DFT results

Within MACE-MPA-0 (machine-learned potential), Fe<sub>2</sub>MgNb [Fm-3m] is found to have a mean atomic volume of 14.2 Å³ per atom.